Simulation summary

compound; space group; case; method; result; measured
HfVAl2; I4/mmm; -; r²SCAN; "density of electronic states g(E) within roughly 0.2 eV on either side of the Fermi level 0.516 states/eV per atom; average Fermi velocity 4.410 10⁵ m/s; unscreened plasma energy averaged over polarisation directions 4.465 eV; ab-plane unscreened plasma frequency 4.493 eV; Drude ħω_p (c-axis component) 4.408 eV; orientationally averaged ρλ figure of merit 13.21 10⁻¹⁶ Ω m²"; -
La2In3Sn; Cm; -; HSE; density of electronic states g(E) within roughly 0.2 eV on either side of the Fermi level 0.433 states/eV per atom; -
Co2NiAl; P4/mmm; -3% uniaxial strain along [110]; mBEEF; "density of electronic states g(E) within roughly 0.2 eV on either side of the Fermi level 0.481 states/eV per atom; average Fermi velocity 3.090 10⁵ m/s; spin polarization P close to the Fermi level -54.14 %; maximum site-projected spin moment 1.593 μB; E_strain 12.75 meV atom⁻¹; applied uniaxial stress (σ > 0 for tension) -12.55 GPa"; -
SrTaIr2Al; I-4m2; on the lattice of SrHfIr2Al; GGA-PBEsol; "density of electronic states g(E) within roughly 0.2 eV on either side of the Fermi level 0.728 states/eV per atom; unscreened plasma energy averaged over polarisation directions 3.244 eV; ab-plane unscreened plasma frequency 3.332 eV; Drude ħω_p (c-axis component) 3.061 eV; orientationally averaged ρλ figure of merit 16.97 10⁻¹⁶ Ω m²; in-plane ρ0 × λ (⊥ c) 15.99 10⁻¹⁶ Ω m²"; -
La2TaNb3Rh4; C222; -; optB86b-vdW; density of electronic states g(E) within roughly 0.2 eV on either side of the Fermi level 0.646 states/eV per atom; -
PdInNiSn2; P3m1; -; GGA-PBEsol; "density of electronic states g(E) within roughly 0.2 eV on either side of the Fermi level 0.544 states/eV per atom; Voigt–Reuss–Hill shear modulus 20.60 GPa; isotropic Young's modulus in the Voigt–Reuss–Hill (VRH) scheme 57.91 GPa; elastic stiffness coefficient c11 125.5 GPa; elastic stiffness coefficient c12 94.95 GPa; elastic stiffness coefficient c13 84.92 GPa"; -
LuMn2Si2; I4/mmm; -; WC; "density of electronic states g(E) within roughly 0.2 eV on either side of the Fermi level 0.501 states/eV per atom; spin polarization P close to the Fermi level 2.72 %; maximum site-projected spin moment 1.715 μB"; -
TiZrNi; I4mm; -; r²SCAN; "density of electronic states g(E) within roughly 0.2 eV on either side of the Fermi level 1.119 states/eV per atom; average Fermi velocity 2.391 10⁵ m/s; unscreened plasma energy averaged over polarisation directions 3.888 eV; ab-plane unscreened plasma frequency 4.063 eV; Drude ħω_p (c-axis component) 3.513 eV; orientationally averaged ρλ figure of merit 10.80 10⁻¹⁶ Ω m²"; -
TiMo2V; F-43m; -; OFR2; "density of electronic states g(E) within roughly 0.2 eV on either side of the Fermi level 1.316 states/eV per atom; average Fermi velocity 4.280 10⁵ m/s"; -
NiAs-type SnCu; P63/mmc; +4.5% shear strain between [0001] and [11-20]; r²SCAN; "density of electronic states g(E) within roughly 0.2 eV on either side of the Fermi level 0.321 states/eV per atom; average Fermi velocity 11.65 10⁵ m/s; E_strain 6.205 meV atom⁻¹; shear stress 2.423 GPa"; -
Pb2ZnSSe2; P-3m1; -; GGA-PBEsol; "density of electronic states g(E) within roughly 0.2 eV on either side of the Fermi level 0.019 states/eV per atom; Voigt–Reuss–Hill shear modulus 18.02 GPa; isotropic Young's modulus in the Voigt–Reuss–Hill (VRH) scheme 49.41 GPa; elastic stiffness coefficient c11 80.05 GPa; elastic stiffness coefficient c12 57.06 GPa; elastic stiffness coefficient c13 50.82 GPa"; -
IrPdSi; F-43m; -; DFT-LDA; "density of electronic states g(E) within roughly 0.2 eV on either side of the Fermi level 0.356 states/eV per atom; average Fermi velocity 8.454 10⁵ m/s"; -
MnTe2; P-3m1; -; rVV10+SOC; "density of electronic states g(E) within roughly 0.2 eV on either side of the Fermi level 0.595 states/eV per atom; maximum site-projected spin moment 3.225 μB; maximum absolute m_orb over all atomic sites 0.077 μB"; MnTe2 (pyrite, Pa-3): ordered moment = 5 μB (for Mn)
MoWN2; P-6m2; -; r²SCAN+SOC; "density of electronic states g(E) within roughly 0.2 eV on either side of the Fermi level 0.651 states/eV per atom; average Fermi velocity 4.692 10⁵ m/s"; -
Sn2GeSi; Fmm2; -1.5% biaxial strain in the (100) plane; GGA-PBEsol; "density of electronic states g(E) within roughly 0.2 eV on either side of the Fermi level 0.125 states/eV per atom; E_strain 3.005 meV atom⁻¹; average in-plane stress (tensile positive) -1.137 GPa"; -
Yb2O2Se; P-3m1; -; r²SCAN; density of electronic states g(E) within roughly 0.2 eV on either side of the Fermi level 3.561 states/eV per atom; -
Hf3Zn2In; P4/mmm; -; DFT-LDA; density of electronic states g(E) within roughly 0.2 eV on either side of the Fermi level 0.737 states/eV per atom; -
CaYPd4In2; P-6m2; -; r²SCAN; density of electronic states g(E) within roughly 0.2 eV on either side of the Fermi level 0.494 states/eV per atom; -
Hf3PtZn2; P-3m1; -; SOGGA11; density of electronic states g(E) within roughly 0.2 eV on either side of the Fermi level 0.915 states/eV per atom; -
LaIrGeN; P4/nmm; -; GGA-PBEsol; "density of electronic states g(E) within roughly 0.2 eV on either side of the Fermi level 0.357 states/eV per atom; Voigt–Reuss–Hill shear modulus 71.95 GPa; isotropic Young's modulus in the Voigt–Reuss–Hill (VRH) scheme 187.3 GPa; elastic stiffness coefficient c11 220.4 GPa; elastic stiffness coefficient c12 110.4 GPa; elastic stiffness coefficient c13 115.6 GPa"; -
W2B; I4/mcm; +4.5% uniaxial strain along [100]; DFT-LDA; "density of electronic states g(E) within roughly 0.2 eV on either side of the Fermi level 0.577 states/eV per atom; E_strain 29.96 meV atom⁻¹; applied uniaxial stress (σ > 0 for tension) 17.13 GPa"; -
LaIr2B2N; I4/mmm; +1.6% uniaxial strain along [001], other dimensions held; HSE; "density of electronic states g(E) within roughly 0.2 eV on either side of the Fermi level 0.101 states/eV per atom; E_strain 3.556 meV atom⁻¹; applied uniaxial stress (σ > 0 for tension) 5.740 GPa"; -
CoNiW2As4; P-3m1; -; HSE; "density of electronic states g(E) within roughly 0.2 eV on either side of the Fermi level 0.262 states/eV per atom; Voigt–Reuss–Hill shear modulus 108.2 GPa; isotropic Young's modulus in the Voigt–Reuss–Hill (VRH) scheme 273.3 GPa; elastic stiffness coefficient c11 304.0 GPa; elastic stiffness coefficient c12 122.0 GPa; elastic stiffness coefficient c13 137.8 GPa"; -
Mn3Rh; Pm-3m; -; AM05; "density of electronic states g(E) within roughly 0.2 eV on either side of the Fermi level 1.444 states/eV per atom; average Fermi velocity 3.117 10⁵ m/s"; -